Computed values

Crystal; Symmetry; Case; Method; Remark; Result
TiMoC; R3m; (11-20) surface, 4.5 Å film; r2SCAN+SOC; -; N(E) within ~0.2 eV of E_F 0.974 states/eV per atom
(0001) Nb2Mo3 surface; R-3m; film 9.2 angstroms in thickness; rMS-RPBEl; -; N(E) within ~0.2 eV of E_F 0.996 states/eV per atom
Ti3Ge; Cmcm; (100) surface, 9.0 Å film; r2SCAN+SOC; -; N(E) within ~0.2 eV of E_F 1.096 states/eV per atom
(001) ScTi3 surface; Cmcm; film 9.3 angstroms in thickness; LDA; -; N(E) within ~0.2 eV of E_F 1.580 states/eV per atom
Ti4Pd4Au3; I4/mmm; (001) surface, 15.7 Å film; LDA; -; N(E) within ~0.2 eV of E_F 1.010 states/eV per atom
(110) NbRhAl2 surface; P4/mmm; film 10.4 angstroms in thickness; GGA-PBEsol; -; N(E) within ~0.2 eV of E_F 0.578 states/eV per atom
PtAg2; -; (10-11) thin film, t_film ≈ 11 Å, surface ∥ parent {511}_cubic, outermost Ag → Au; TASK; -; N(E) within ~0.2 eV of E_F 0.339 states/eV per atom
MnFe7; I4/mmm; -; vdW-DF2; -; "N(E) within ~0.2 eV of E_F 0.815 states/eV per atom; spin polarization near the Fermi level 37.99 %; largest atomic spin magnetic moment 2.321 Bohr magnetons"
WReSSe3; Pmn21; 2D form, 2L; rVV10; doubtful: the cells may differ in a second way, such as a distortion that only some of them made, so their differences needn't come from the stated change; N(E) within ~0.2 eV of E_F 0.463 states/eV per atom
ScHfAg; -; (001) thin film, approximately 12 Å in thickness, {001}-oriented in the parent tetragonal frame, yttrium in place of the outermost scandium; optB86b-vdW; -; N(E) within ~0.2 eV of E_F 1.397 states/eV per atom
VTa2NbC4; R3m; -; GGA-PBEsol; -; "N(E) within ~0.2 eV of E_F 0.387 states/eV per atom; Hill shear modulus 222.1 GPa; Young's modulus E in the Hill approximation 543.9 GPa; elastic tensor component C11 613.2 GPa; elastic tensor component C12 168.5 GPa; elastic tensor component C13 207.8 GPa"
V3AgS6; R-3; -; GGA-PBEsol; -; "N(E) within ~0.2 eV of E_F 0.554 states/eV per atom; Hill shear modulus 21.67 GPa; Young's modulus E in the Hill approximation 58.10 GPa; elastic tensor component C11 162.0 GPa; elastic tensor component C12 26.47 GPa; elastic tensor component C13 38.59 GPa"